clean (111) surface of copper, surface Cu atom (bonded to 9 Cu, and to Fe of the adsorbate; 0.1 Å above the adsorbate-free surface's top heavy atom) beside reacted Fe(CO)5 (split into C4FeO4 (on Cu) and CO (on Cu)), coverage 1.14 per nm²
functional: r2SCAN+rVV10
remark: other products may be lower
smallest bond length d(Cu–Cu): 2.51 Å
d_max(Cu–Cu): 2.57 Å
interatomic distance of the Cu-Fe bond (substrate to adsorbate): 2.64 Å